First-principles data

Q: What does r²SCAN+rVV10 give for a neutral N atom on Si's site in clean Si(001)-(2×1) surface with Sb as the topmost atomic layer (surface supercell of 2.36 nm²)?
A: The mean N–host bond length in the ninth atomic layer is 1.84 Å.